Relaxed structures from a DFT study of an O vacancy near the interface of amorphous SiO2 on β-Ga2O3(-201)

They can include metastable forms and reference structures, such as a clean host or a free molecule. Learned potentials proposed many of the starting structures, and made any amorphous part.

A periodic cell (Ga60O155Si33, charge +1, net moment 1 μB), relaxed in r2SCAN:
248
Lattice="10.5862 0 0 0.3246 10.5813 0 0 0 27.0751" pbc="T T T"
Ga 7.925 0.682 0.29
Ga 3.976 6.762 0.33
O 5.665 7.259 0.929
O 7.929 9.515 0.88
O 9.649 1.086 1.029
O 1.492 3.154 1
O 3.491 5.144 1.033
O 2.064 0.4 1.143
O 0.312 6.007 1.103
O 8.586 6.846 1.109
Ga 10.367 2.737 1.24
Ga 6.255 8.925 1.229
O 6.826 1.728 1.323
O 2.857 7.991 1.296
O 10.704 8.954 1.262
O 4.025 2.54 1.355
O 9.045 3.948 1.44
O 6.245 4.575 1.485
O 5.011 10.193 1.464
Ga 7.381 3.298 2.203
Ga 1.27 7.448 2.184
Ga 5.236 1.268 2.288
Ga 6.532 6.228 2.314
Ga 8.858 8.503 2.266
Ga 3.372 9.654 2.323
Ga 0.016 0.027 2.382
Ga 2.408 2.178 2.404
Ga 4.535 4.229 2.398
Ga 9.564 5.492 2.515
O 7.074 8.079 2.983
O 0.583 1.734 3.09
O 10.046 7.282 3.309
O 1.624 9.442 3.304
O 9.399 10.021 3.341
O 3.41 0.857 3.396
O 5.669 2.912 3.414
O 7.895 5.37 3.437
O 2.967 3.649 3.496
O 5.043 5.787 3.45
O 2.177 6.488 3.534
O 6.253 0.167 3.586
O 8.446 2.323 3.571
O 10.681 4.396 3.59
O 4.382 8.616 3.596
Ga 7.916 0.654 4.155
Ga 10.089 2.776 4.248
Ga 1.782 4.815 4.21
Ga 3.86 6.957 4.176
Ga 6.042 9.114 4.215
Ga 9.918 7.352 5.224
Ga 1.508 9.473 5.208
Ga 3.364 1.002 5.27
Ga 5.545 3.109 5.255
Ga 7.723 5.266 5.292
O 5.055 1.431 5.837
O 7.251 3.568 5.807
O 9.449 5.665 5.804
O 1.023 7.788 5.752
O 3.19 9.894 5.798
O 8.704 8.529 5.947
O 0.009 0.102 5.962
O 7.837 0.759 6.022
O 2.187 2.186 6.042
O 6.538 6.449 6.006
O 3.76 7.059 6.024
O 5.957 9.196 6.039
O 10.034 2.862 6.068
O 4.39 4.285 6.055
O 1.623 4.953 6.053
Ga 9.349 10.071 6.996
Ga 6.045 0.395 7.117
Ga 0.655 1.596 7.089
Ga 8.236 2.501 7.088
Ga 2.845 3.705 7.099
Ga 10.456 4.6 7.109
Ga 4.999 5.829 7.058
Ga 2.039 6.709 7.056
Ga 7.162 7.957 7.062
Ga 4.188 8.846 7.09
O 5.386 7.577 8.046
O 7.576 9.703 8.04
O 9.454 1.26 8.066
O 6.717 1.916 8.147
O 1.057 3.355 8.134
O 8.893 4.005 8.13
O 3.227 5.452 8.083
O 0.49 6.138 8.079
O 2.635 8.246 8.057
O 4.813 10.387 8.091
O 8.217 6.846 8.245
O 10.388 8.984 8.19
O 1.671 0.516 8.293
O 3.879 2.64 8.341
O 6.056 4.752 8.281
Ga 9.895 7.327 8.813
Ga 1.476 9.425 8.849
Ga 7.721 5.196 8.903
Ga 3.344 0.975 8.964
Ga 5.546 3.11 8.964
Ga 9.326 1.352 9.929
Ga 5.241 7.687 9.927
Ga 7.411 9.827 9.934
Ga 0.934 3.441 10.033
Ga 3.1 5.546 9.954
O 4.8 5.979 10.437
O 6.974 8.09 10.357
O 9.145 10.244 10.359
O 0.404 1.776 10.549
O 2.623 3.889 10.58
O 2.003 6.79 10.74
O 9.803 7.329 10.662
O 4.163 8.932 10.66
O 1.298 9.44 10.677
O 5.968 0.378 10.806
O 3.136 1.159 10.773
O 5.589 3.259 10.819
O 7.635 5.216 10.771
O 10.33 4.59 10.905
O 8.301 2.295 11.259
Ga 7.948 7.055 11.601
Ga 10.205 9.183 11.598
Ga 0.471 6.192 11.681
Ga 2.683 8.374 11.737
Ga 5.706 4.947 11.797
Ga 1.477 0.707 11.889
Ga 4.659 10.457 11.947
Ga 6.419 1.853 11.975
Ga 3.538 2.814 12.002
Ga 8.75 4.145 11.984
O 8.619 8.671 12.429
O 10.369 0.173 12.632
O 6.348 6.491 12.614
O 2.929 10.012 12.673
O 4.753 1.595 12.773
O 4.179 4.435 12.837
O 0.698 7.869 12.823
O 1.92 2.313 12.9
O 8.969 5.967 12.923
Ga 9.119 1.415 12.956
O 1.413 5.156 12.982
O 3.646 7.296 13.005
O 6.993 3.681 13.175
O 5.69 9.376 13.178
O 7.472 0.752 13.349
O 9.688 3.113 13.34
Ga 7.469 9.519 13.543
Ga 3.072 5.704 13.604
Ga 0.848 3.544 13.728
Ga 5.377 7.641 13.735
Si 8.431 6.578 14.418
O 7.394 7.847 14.514
Si 0.583 7.872 14.464
Si 7.026 3.858 14.839
O 1.681 6.815 15.037
O 9.794 7.229 15.037
O 0.916 9.354 14.975
O 7.843 5.245 15.157
O 0.79 4.165 15.447
O 4.865 7.222 15.43
O 5.545 3.996 15.51
O 9.318 0.4 15.623
O 7.694 2.543 15.551
O 3.182 5.161 15.714
Si 1.54 5.469 15.976
Si 0.542 10.432 16.117
O 1.231 1.117 16.285
Si 8.178 1.271 16.43
O 3.323 2.773 16.404
Si 4.239 4.098 16.439
Si 4.928 7.996 16.807
O 3.958 9.32 16.889
O 6.955 0.344 16.969
O 6.458 8.465 17.159
Si 2.212 1.981 17.272
O 0.955 5.921 17.383
O 0.551 9.576 17.483
O 9.031 1.729 17.717
O 4.568 4.546 17.975
Si 6.826 9.761 18.047
O 4.381 7.103 18.067
O 3.12 1.045 18.201
O 1.398 2.951 18.292
O 8.275 4.126 18.321
Si 3.877 10.094 18.322
Si 0.268 6.248 18.815
Si 8.623 2.68 18.938
Si 4.982 5.856 18.887
O 6.587 6.042 18.934
O 9.237 6.43 18.853
O 5.43 10.097 18.864
Si 1.052 9.198 18.978
O 8.047 9.452 19.08
O 2.635 9.473 19.186
Si 8.03 5.427 19.255
O 0.882 7.634 19.316
O 7.253 2.138 19.62
Si 0.795 3.408 19.732
O 0.671 5.02 19.775
O 9.907 2.745 19.922
O 10.582 10.017 19.917
O 4.435 5.848 20.422
Si 9.039 9.689 20.35
O 8.069 4.941 20.807
O 1.708 3.006 20.987
Si 7.028 1.503 21.1
O 8.102 0.317 21.217
O 5.506 0.965 21.248
O 9.141 8.446 21.398
O 3.336 10.268 21.76
Si 4.562 5.515 22.025
Si 7.446 4.259 22.148
Si 4.225 0.73 22.212
O 7.484 2.639 22.158
O 5.869 4.592 22.23
Si 2.466 3.294 22.385
O 3.192 4.737 22.434
O 3.612 2.182 22.515
O 0.902 8.731 22.632
Si 9.843 8.546 22.865
Si 2.197 9.722 22.856
O 4.796 6.759 23.058
O 1.231 0.52 23.372
O 8.326 4.791 23.394
O 4.822 0.177 23.61
O 1.421 3.115 23.642
O 9.266 9.879 23.617
O 9.354 7.224 23.689
O 3.137 9.072 24.003
Si 0.864 1.751 24.318
Si 8.428 6.061 24.387
O 9.846 1.696 24.506
Si 5.35 6.992 24.597
O 6.904 6.507 24.696
Si 4.465 9.755 24.659
Si 8.924 0.379 24.817
O 5.498 8.579 24.996
O 7.589 0.863 25.569
O 4.29 6.386 25.649
O 1.554 1.497 25.793
O 9.102 5.572 25.822
O 3.713 -0.001 26.001
O 9.927 10.128 26.055
O 10.478 7.585 26.197
O 1.772 9.435 26.258
Si 2.226 0.236 26.585
Si 0.293 9.04 26.682
Si 9.724 6.434 27.048
Ga 3.055 3.648 27.065

A periodic cell (Ga60O155Si33, charge +1, net moment 1 μB), relaxed in r2SCAN:
248
Lattice="10.5862 0 0 0.3246 10.5813 0 0 0 27.0751" pbc="T T T"
Ga 10.38 2.855 0.122
Ga 4.128 6.963 0.283
Ga 8.02 0.732 0.406
O 9.617 4.608 0.78
O 9.779 1.216 0.935
O 1.442 3.121 0.941
O 3.686 5.281 0.896
O 5.865 7.301 0.863
O 8.059 9.559 0.999
O 2.053 0.322 1.171
O 8.606 6.783 1.265
O 10.723 8.891 1.348
Ga 6.394 8.954 1.329
O 6.481 4.547 1.415
Ga 2.038 4.76 1.407
O 3.101 8.087 1.429
O 6.973 1.791 1.462
O 4.171 2.49 1.473
O 5.151 10.22 1.535
O 0.878 6.122 1.675
Ga 4.715 4.21 2.147
Ga 2.479 2.099 2.243
Ga 6.749 6.236 2.225
Ga 0.148 0.166 2.277
Ga 5.337 1.292 2.346
Ga 1.532 7.683 2.449
Ga 9.006 8.583 2.377
Ga 3.562 9.688 2.448
Ga 7.39 3.332 2.495
Ga 9.796 5.614 2.588
O 2.82 3.943 3.085
O 7.207 8.093 3.052
O 0.871 1.601 3.281
O 5.225 5.773 3.332
O 1.736 9.405 3.349
O 9.575 10.143 3.348
O 3.511 0.863 3.434
O 8.06 5.171 3.388
O 5.753 2.996 3.496
O 10.03 7.344 3.476
O 8.64 2.38 3.561
O 6.397 0.218 3.653
O 0.197 4.425 3.657
O 4.568 8.635 3.703
O 2.397 6.608 3.771
Ga 8.072 0.718 4.181
Ga 10.334 2.734 4.21
Ga 4.147 6.927 4.238
Ga 1.863 4.937 4.315
Ga 6.221 9.155 4.288
Ga 1.563 9.48 5.248
Ga 3.419 1 5.297
Ga 5.604 3.13 5.335
Ga 7.81 5.254 5.275
Ga 9.956 7.383 5.351
O 7.321 3.576 5.829
O 1.072 7.811 5.847
O 3.245 9.903 5.841
O 5.109 1.447 5.875
O 9.502 5.676 5.857
O 0.074 0.101 6.015
O 7.923 0.797 6.043
O 2.267 2.227 6.044
O 4.413 4.322 6.04
O 6.62 6.456 5.985
O 8.741 8.579 6.005
O 10.125 2.866 6.058
O 1.69 4.969 6.123
O 3.888 7.076 6.086
O 6.042 9.229 6.103
Ga 0.721 1.613 7.094
Ga 8.318 2.504 7.09
Ga 10.513 4.595 7.136
Ga 5.071 5.848 7.092
Ga 2.111 6.729 7.11
Ga 7.222 7.971 7.108
Ga 4.26 8.854 7.118
Ga 9.408 10.103 7.056
Ga 6.106 0.409 7.153
Ga 2.906 3.716 7.153
O 9.517 1.271 8.093
O 3.292 5.459 8.119
O 0.548 6.139 8.117
O 5.476 7.585 8.083
O 2.713 8.258 8.104
O 7.641 9.737 8.086
O 4.874 10.397 8.128
O 6.785 1.934 8.162
O 1.119 3.357 8.159
O 8.959 4.001 8.153
O 10.443 8.993 8.235
O 1.732 0.533 8.309
O 6.118 4.751 8.276
O 8.278 6.852 8.267
O 3.945 2.646 8.362
Ga 9.955 7.332 8.848
Ga 7.782 5.198 8.911
Ga 1.536 9.442 8.871
Ga 3.401 0.983 8.993
Ga 5.611 3.114 8.985
Ga 9.36 1.363 9.95
Ga 3.141 5.555 9.989
Ga 5.286 7.698 9.96
Ga 7.442 9.851 9.97
Ga 0.969 3.445 10.053
O 4.845 5.985 10.447
O 7.016 8.111 10.387
O 9.176 10.26 10.399
O 0.437 1.784 10.573
O 2.656 3.896 10.599
O 2.029 6.801 10.743
O 9.829 7.331 10.691
O 4.196 8.944 10.675
O 1.329 9.449 10.7
O 5.982 0.402 10.816
O 3.162 1.171 10.796
O 5.618 3.269 10.829
O 7.67 5.224 10.774
O 10.364 4.598 10.918
O 8.323 2.309 11.261
Ga 7.983 7.06 11.617
Ga 10.232 9.189 11.625
Ga 0.51 6.197 11.693
Ga 2.71 8.388 11.745
Ga 5.734 4.947 11.816
Ga 1.5 0.716 11.914
Ga 6.431 1.871 11.993
Ga 3.552 2.827 12.029
Ga 8.776 4.152 11.982
Ga 4.679 10.474 11.966
O 8.651 8.669 12.468
O 6.37 6.502 12.615
O 10.392 0.186 12.651
O 2.953 10.02 12.693
O 4.767 1.61 12.796
O 4.195 4.452 12.843
O 0.697 7.862 12.832
O 1.934 2.324 12.922
O 8.96 5.95 12.946
Ga 9.128 1.418 12.956
O 1.435 5.164 13.001
O 3.657 7.295 12.991
O 6.964 3.683 13.162
O 5.708 9.387 13.186
O 7.48 0.753 13.336
O 9.687 3.118 13.343
Ga 3.094 5.713 13.636
Ga 7.485 9.52 13.563
Ga 0.846 3.552 13.732
Ga 5.385 7.65 13.723
Si 8.398 6.558 14.431
O 7.38 7.845 14.534
Si 0.548 7.866 14.468
Si 6.957 3.845 14.828
O 9.772 7.196 15.049
O 0.847 9.364 14.95
O 1.663 6.842 15.058
O 7.767 5.235 15.159
O 0.716 4.181 15.441
O 4.811 7.201 15.388
O 7.617 2.518 15.508
O 5.462 3.939 15.484
O 9.204 0.358 15.594
O 3.123 5.13 15.659
Si 1.485 5.478 15.958
Si 0.435 10.42 16.096
O 1.088 1.127 16.28
Si 8.049 1.227 16.38
O 3.182 2.758 16.416
Si 4.149 4.047 16.404
Si 4.819 7.981 16.764
O 3.865 9.319 16.833
O 6.811 0.3 16.884
O 6.341 8.43 17.165
Si 2.064 1.973 17.29
O 0.91 5.913 17.373
O 0.44 9.542 17.443
O 8.849 1.678 17.698
O 4.466 4.51 17.927
O 4.201 7.074 17.979
Si 6.706 9.752 18.014
O 2.962 1.009 18.198
O 7.951 4.062 18.216
O 1.234 2.909 18.327
Si 3.758 10.066 18.28
O 9.077 6.338 18.691
Si 4.816 5.847 18.815
Si 10.701 6.221 18.753
O 5.31 10.099 18.825
Si 8.356 2.646 18.875
O 6.413 6.09 18.874
Si 0.939 9.162 18.936
O 7.943 9.491 19.043
Si 7.832 5.396 19.133
O 2.53 9.391 19.127
O 0.677 7.615 19.287
O 7.017 2.052 19.583
Si 0.539 3.397 19.72
O 0.483 5.011 19.738
O 9.632 2.784 19.849
O 10.506 10.025 19.871
O 4.212 5.805 20.317
Si 8.96 9.709 20.3
O 7.871 4.911 20.681
Si 6.909 1.435 21.091
O 1.286 3.002 21.071
O 8.096 0.359 21.177
O 9.037 8.441 21.32
O 5.487 0.712 21.363
O 3.31 10.104 21.714
Si 4.329 5.491 21.919
O 3.477 2.181 21.984
Si 7.247 4.259 22.034
Si 4.07 0.707 22.142
O 7.267 2.643 22.095
O 5.684 4.645 22.151
Si 2.295 3.221 22.299
O 2.99 4.677 22.349
O 0.82 8.637 22.537
Si 9.76 8.506 22.778
Si 2.099 9.642 22.766
O 4.444 6.786 22.892
O 1.104 0.476 23.125
O 8.185 4.793 23.233
O 9.289 7.188 23.614
O 9.186 9.819 23.557
O 4.33 0.545 23.739
O 1.49 2.933 23.709
O 2.941 9.119 24.043
Si 8.196 6.105 24.168
Si 0.879 1.547 24.291
O 6.68 6.595 24.254
Si 5.176 7.164 24.313
O 5.493 8.762 24.429
O 9.882 1.46 24.622
Si 4.311 9.819 24.602
Si 8.94 0.139 24.894
O 4.256 6.768 25.57
O 7.662 0.694 25.691
O 1.603 1.132 25.705
O 8.552 5.652 25.689
O 9.91 9.665 25.971
O 4.032 10.219 26.154
O 1.735 9.107 26.419
O 10.464 7.099 26.513
Si 2.515 10.517 26.634
Si 10.827 8.651 26.772
Si 9.318 6.033 27.03

A periodic cell (Ga60O155Si33), relaxed in r2SCAN:
248
Lattice="10.5862 0 0 0.3246 10.5813 0 0 0 27.0751" pbc="T T T"
Ga 7.866 0.61 0.318
Ga 3.937 6.831 0.308
O 9.663 0.923 0.898
O 3.354 5.167 0.874
O 5.601 7.279 0.909
O 7.868 9.466 0.92
O 1.345 3.097 0.985
O 0.298 6.066 1.13
O 2.1 0.459 1.152
O 10.72 8.856 1.179
Ga 10.239 2.592 1.347
O 2.802 8.047 1.266
Ga 6.204 8.903 1.327
O 6.848 1.696 1.363
O 4.045 2.458 1.41
O 8.977 3.858 1.396
O 6.17 4.519 1.374
O 8.291 6.728 1.46
O 4.984 10.188 1.543
Ga 4.462 4.175 2.203
Ga 6.572 6.171 2.174
Ga 1.211 7.528 2.247
Ga 5.23 1.286 2.283
Ga 2.42 2.156 2.317
Ga 7.312 3.325 2.257
Ga 8.726 8.377 2.297
Ga 3.331 9.678 2.345
Ga 10.824 10.522 2.343
Ga 9.413 5.493 2.353
O 0.471 1.706 3.02
O 6.931 8.13 3.089
O 4.979 5.761 3.283
O 10.031 7.274 3.334
O 1.536 9.409 3.284
O 9.317 9.956 3.315
O 3.268 0.819 3.449
O 5.66 2.932 3.417
O 2.877 3.671 3.401
O 7.793 5.113 3.447
O 10.583 4.415 3.532
O 2.138 6.499 3.525
O 8.417 2.265 3.575
O 6.158 0.223 3.663
O 4.254 8.627 3.657
Ga 7.868 0.612 4.145
Ga 1.694 4.818 4.139
Ga 3.858 6.896 4.121
Ga 10.037 2.794 4.224
Ga 5.915 9.16 4.239
Ga 5.492 3.082 5.228
Ga 9.866 7.317 5.205
Ga 1.455 9.452 5.192
Ga 3.295 0.983 5.28
Ga 7.666 5.2 5.27
O 9.374 5.649 5.823
O 0.962 7.78 5.766
O 3.108 9.886 5.848
O 4.974 1.43 5.88
O 7.177 3.528 5.863
O 10.541 0.081 5.954
O 7.782 0.726 6.029
O 2.124 2.176 6.042
O 4.34 4.263 6.034
O 1.562 4.938 6.01
O 6.498 6.408 6
O 3.726 7.027 5.993
O 8.66 8.494 5.965
O 9.982 2.852 6.054
O 5.89 9.188 6.068
Ga 4.955 5.803 7.024
Ga 1.996 6.684 7.004
Ga 7.112 7.926 7.038
Ga 9.293 10.046 6.977
Ga 5.99 0.372 7.116
Ga 0.595 1.583 7.067
Ga 8.18 2.47 7.088
Ga 2.792 3.692 7.057
Ga 10.402 4.581 7.084
Ga 4.139 8.819 7.08
O 3.175 5.432 8.048
O 5.337 7.548 8.037
O 7.526 9.68 8.046
O 9.409 1.248 8.06
O 1.005 3.347 8.117
O 8.846 3.976 8.139
O 0.45 6.117 8.067
O 2.592 8.205 8.059
O 4.762 10.363 8.11
O 6.673 1.878 8.185
O 10.331 8.98 8.19
O 1.609 0.514 8.295
O 3.818 2.639 8.339
O 5.99 4.737 8.296
O 8.151 6.828 8.258
Ga 9.842 7.31 8.766
Ga 1.431 9.407 8.807
Ga 3.291 0.966 8.94
Ga 7.669 5.168 8.891
Ga 5.49 3.087 8.954
Ga 9.277 1.355 9.913
Ga 3.054 5.536 9.898
Ga 5.191 7.684 9.904
Ga 7.367 9.823 9.924
Ga 0.879 3.441 9.999
O 4.736 5.985 10.445
O 6.915 8.092 10.369
O 9.097 10.254 10.367
O 0.35 1.783 10.553
O 2.564 3.897 10.566
O 9.75 7.339 10.625
O 4.128 8.949 10.631
O 1.254 9.432 10.646
O 5.941 0.366 10.833
O 3.105 1.168 10.755
O 5.515 3.247 10.829
O 10.239 4.584 10.83
O 7.563 5.202 10.773
O 1.976 6.76 10.753
O 8.255 2.29 11.271
Ga 0.37 6.192 11.601
Ga 7.892 7.053 11.592
Ga 10.168 9.188 11.579
Ga 2.631 8.411 11.679
Ga 5.67 4.947 11.779
Ga 1.446 0.722 11.866
Ga 4.637 10.449 11.945
Ga 6.386 1.845 11.995
Ga 3.519 2.799 11.953
Ga 8.71 4.136 11.973
O 8.592 8.659 12.414
O 10.348 0.163 12.63
O 6.309 6.48 12.625
O 2.895 10.026 12.649
O 4.717 1.59 12.78
O 4.106 4.45 12.821
O 0.699 7.863 12.793
Ga 9.096 1.409 12.946
O 1.904 2.308 12.874
O 1.272 5.131 12.886
O 8.947 5.966 12.886
O 3.622 7.357 12.946
O 6.954 3.676 13.193
O 5.67 9.362 13.191
O 9.668 3.109 13.337
Ga 2.925 5.764 13.287
O 7.459 0.736 13.369
Ga 7.453 9.5 13.545
Ga 0.837 3.521 13.716
Ga 5.338 7.627 13.736
Si 8.462 6.569 14.404
Si 0.646 7.816 14.434
O 7.428 7.834 14.52
Si 7.024 3.866 14.859
O 1.77 6.708 14.926
O 9.853 7.181 15
O 0.969 9.29 14.988
O 7.892 5.231 15.143
O 0.981 4.116 15.422
O 4.872 7.218 15.431
O 7.706 2.538 15.548
O 9.396 0.416 15.634
O 5.574 4.06 15.577
Si 1.631 5.452 16.017
Si 0.628 10.426 16.091
O 1.324 1.114 16.218
O 3.222 5.233 16.208
Si 8.226 1.273 16.422
O 3.462 2.742 16.433
Si 4.317 4.104 16.598
Si 4.965 7.948 16.83
O 7.016 0.313 16.939
O 3.994 9.27 16.935
Si 2.291 1.97 17.234
O 6.494 8.439 17.165
O 0.788 6.004 17.258
O 0.678 9.616 17.48
O 9.039 1.764 17.721
Si 6.885 9.743 18.03
O 4.782 4.441 18.136
O 4.456 7.031 18.088
O 3.141 1.013 18.196
O 1.464 2.949 18.24
O 8.35 4.193 18.339
Si 3.941 10.08 18.347
Si 0.289 6.292 18.764
Si 8.67 2.733 18.941
O 9.275 6.507 18.923
O 5.504 10.113 18.86
Si 5.078 5.83 18.963
O 6.667 6.11 19.031
Si 1.146 9.212 18.978
O 8.123 9.445 19.044
O 2.724 9.462 19.245
Si 8.101 5.47 19.309
O 0.971 7.642 19.27
O 7.303 2.228 19.659
Si 0.869 3.434 19.676
O 0.747 5.044 19.669
O 9.984 2.773 19.89
O 10.659 10.035 19.888
Si 9.115 9.706 20.31
O 4.508 5.855 20.485
O 8.162 4.946 20.843
O 1.79 3.083 20.941
O 8.179 0.347 21.146
Si 7.12 1.546 21.127
O 5.606 0.999 21.317
O 9.236 8.474 21.365
O 3.461 10.268 21.785
Si 4.656 5.501 22.078
O 7.626 2.651 22.201
Si 7.543 4.273 22.189
O 5.951 4.546 22.249
Si 4.303 0.77 22.257
Si 2.505 3.328 22.37
O 3.651 2.216 22.485
O 3.262 4.757 22.488
O 1.012 8.772 22.602
Si 9.948 8.625 22.825
Si 2.314 9.738 22.88
O 4.958 6.742 23.086
O 1.383 0.552 23.392
O 8.42 4.868 23.406
O 9.399 10.007 23.489
O 1.413 3.132 23.587
O 4.844 0.271 23.694
O 9.443 7.334 23.686
O 3.231 9.066 24.034
Si 1.036 1.757 24.382
Si 8.561 6.146 24.396
Si 5.479 7.018 24.633
Si 4.552 9.76 24.701
O 10.085 1.51 24.821
O 7.036 6.52 24.791
Si 9.046 0.231 24.896
O 5.649 8.617 24.932
O 7.714 0.8 25.584
O 4.343 6.474 25.631
O 1.957 1.724 25.743
O 9.429 5.681 25.721
O 9.751 9.585 25.92
O 0.741 7.448 26.066
O 4.136 10.477 26.097
O 1.661 9.819 26.154
Si 0.205 6 26.532
Si 2.356 0.392 26.609
Si 0.431 8.932 26.62
Ga 1.923 4.493 27.051
